Computed values

crystal; space group; theory; result
La2Pt3PdSn2; P3m1; GGA-PBEsol; density of states within about 0.4 eV of the Fermi level 0.579 states/eV per atom
Sr4Sb2O; I4mm; GGA-PBEsol; volume 29.9 Å³/atom